Calculated properties

r2SCAN, Reuss's bound at 300 K predicts that WTc2Si (space group Fm-3m) has a Reuss bulk modulus at 300 K by r2SCAN of 294.7 GPa.